Calculated properties

[N12] Ag2HgSnSe3Te (Cm): lowest Γ-point phonon frequency excluding acoustic modes (imaginary reported as negative) = 23.46 1/cm
[PET-MAD-S 1.6 (machine-learned potential)] CdTiGa2 (P4/mmm): lowest Γ-point phonon frequency excluding acoustic modes (imaginary reported as negative) = 106.7 1/cm
[MACE-MPA-0 (machine-learned potential)] AgCu6 (R-3m): lowest Γ-point phonon frequency excluding acoustic modes (imaginary reported as negative) = 78.59 1/cm
[rVV10] ZrMoSe2Te2 (P2/m): lowest Γ-point phonon frequency excluding acoustic modes (imaginary reported as negative) = 68.30 1/cm
[PET-OMat-S (machine-learned potential)] Sc4Ti2N (I4/mmm): lowest Γ-point phonon frequency excluding acoustic modes (imaginary reported as negative) = 79.41 1/cm
[PET-OMat-S (machine-learned potential)] SmCoGa (P4/nmm): lowest Γ-point phonon frequency excluding acoustic modes (imaginary reported as negative) = 76.28 1/cm
[MACE-MPA-0 (machine-learned potential)] MgScHf (I4mm): lowest Γ-point phonon frequency excluding acoustic modes (imaginary reported as negative) = 151.9 1/cm
[PET-OMat-S (machine-learned potential)] Ta2Mn (I4/mmm): lowest Γ-point phonon frequency excluding acoustic modes (imaginary reported as negative) = 145.4 1/cm
[PET-OMat-S (machine-learned potential)] CdZnTe2 (R3m), under biaxial strain of -3% in the (0001) plane: lowest Γ-point phonon frequency excluding acoustic modes (imaginary reported as negative) = 35.56 1/cm
[r2SCAN] Pd2CuSn (P4/mmm): lowest Γ-point phonon frequency excluding acoustic modes (imaginary reported as negative) = 83.39 1/cm
[MACE-MPA-0 (machine-learned potential)] PbSnZn2Te4 (C2/m) (remark: doubtful: it relaxed to a cell whose proportions differ from the given one's by over 8%): lowest Γ-point phonon frequency excluding acoustic modes (imaginary reported as negative) = -26.99 1/cm
[MACE-MPA-0 (machine-learned potential)] Pd2PtNi3 (R-3m): lowest Γ-point phonon frequency excluding acoustic modes (imaginary reported as negative) = 75.87 1/cm